Q: What does DFT (PBEsol) give for Ge$_3$C (space group P$\bar{4}$m2)?
A: The ΔH$_f$ is 0.53 eV atom⁻¹.

Q: What does DFT (PBEsol) give for TaRu (space group P4/nmm)?
A: The density of electronic states g(E) within roughly 0.2 eV on either side of the Fermi level is 0.888 states/eV per atom, the mean carrier speed at the Fermi energy is 3.161 10⁵ m/s, the unscreened plasma energy averaged over polarisation directions is 4.809 eV, the free-carrier plasma energy in the ab plane is 5.300 eV, the Drude plasma energy ħω_p along the c axis is 3.636 eV and the ⟨ρλ⟩ (orientational average) is 9.563 10⁻¹⁶ Ω m².

Task: estimate the MACE-MPA-0 (machine-learned potential) result for Cd$_3$Nb$_2$O$_8$ (space group C2/m).
Answer: lowest zone-centre optic mode frequency (negative when imaginary) 46.30 cm^-1

Task: estimate the r²SCAN+D3(BJ) result for AgYS$_2$ (space group I4$_1$/amd).
Answer: calculated E$_g$^dir 2.781 eV

Q: What does B3LYP give for CaMnS2O8 (space group C2/m) (remark: without LO-TO splitting)?
A: The highest-frequency Γ mode without LO–TO splitting is 1231 cm^-1.

Q: What does optPBE-vdW give for ScMnNi$_2$ (space group P4/mmm)?
A: The density of electronic states g(E) within roughly 0.4 eV on either side of the Fermi level is 0.726 states/eV per atom, the electron spin polarization in an energy window around E$_F$ is -59.84 % and the maximum atom-resolved spin moment is 3.413 μB.

Task: estimate the DFT (PBEsol) result for Mg$_2$Cd$_2$SSe$_3$ (space group P3m1) (ε$_{biax}$ = +1% in the (11$\bar{2}$0) plane).
Answer: atomic volume 26.5 Å3/atom

Q: What does DFT-LDA give for D022 vanadium trialuminide (ε$_{biax}$ = +0.5% in the (110) plane)?
A: The calculated bandgap is 0.00 eV.